1. Tl3Cd2SbO6 (space group C2/m): r²SCAN shifted to the HSE06 gap zero-frequency electronic refractive index 2.58, ε∞ 6.67, refractive index n (λ = 589 nm) 2.94, long-wavelength refractive-index anisotropy 0.078, optical anisotropy Δn (589 nm) 0.070, direct absorption onset at α = 1 μm⁻¹ 2.21 eV
2. C10H17Cl4N3V (space group P-1): r²SCAN+rVV10 shifted to the HSE06 gap zero-frequency electronic refractive index 1.73, ε∞ 3.01, refractive index n (λ = 589 nm) 1.77, long-wavelength refractive-index anisotropy 0.296, optical anisotropy Δn (589 nm) 0.346, constringence 24
3. Ge1 O6 Sb1 Tl1 (space group P-31c, no. 163): r²SCAN shifted to the HSE06 gap zero-frequency electronic refractive index 2.08, ε∞ 4.35, refractive index n (λ = 589 nm) 2.18, long-wavelength refractive-index anisotropy 0.012, optical anisotropy Δn (589 nm) 0.032, direct absorption onset at α = 1 μm⁻¹ 2.42 eV
4. Cu1 Np1 S3 Tl1 (space group Cmcm, no. 63): r²SCAN shifted to the HSE06 gap zero-frequency electronic refractive index 2.69, ε∞ 7.26, refractive index n (λ = 589 nm) 3.25, long-wavelength refractive-index anisotropy 0.298, optical anisotropy Δn (589 nm) 0.756, direct absorption onset at α = 1 μm⁻¹ 2.03 eV
5. Bi1 Fe1 O9 Se3 (space group P2_12_12_1, no. 19): r²SCAN+U shifted to the HSE06 gap zero-frequency electronic refractive index 1.99, ε∞ 3.97, refractive index n (λ = 589 nm) 2.06, long-wavelength refractive-index anisotropy 0.048, optical anisotropy Δn (589 nm) 0.054, constringence 21
6. LiAlMo2O8 (lithium aluminum molybdate) (space group P-1, no. 2): r²SCAN shifted to the HSE06 gap zero-frequency electronic refractive index 2.00, ε∞ 3.99, refractive index n (λ = 589 nm) 2.05, long-wavelength refractive-index anisotropy 0.077, optical anisotropy Δn (589 nm) 0.086, constringence 28
7. Cs1 H1 O8 P2 Zn2 (space group Cmce, no. 64): r²SCAN shifted to the HSE06 gap zero-frequency electronic refractive index 1.58, ε∞ 2.49, refractive index n (λ = 589 nm) 1.59, long-wavelength refractive-index anisotropy 0.007, optical anisotropy Δn (589 nm) 0.008, constringence 73
8. C22H24CuN14O6 (space group P-1, no. 2): r²SCAN+rVV10 shifted to the HSE06 gap zero-frequency electronic refractive index 1.72, ε∞ 2.96, refractive index n (λ = 589 nm) 1.76, long-wavelength refractive-index anisotropy 0.326, optical anisotropy Δn (589 nm) 0.361, constringence 29